DFT results

Formula; System; Functional; Remark; Se 3d core-level binding energy shift from the defect-free crystal [eV]
2H-tungsten diselenide; Mo-P pair (Mo_W–P_Se), 2H polytype, at the measured lattice, charge -1, atom: Se with 1 Mo at 2.52 Å and 2 W at 2.52 Å, 2.5 Å from the defect; HSE06 ΔSCF on r2SCAN geometries; such values missed their lab check, which had only other elements; -0.50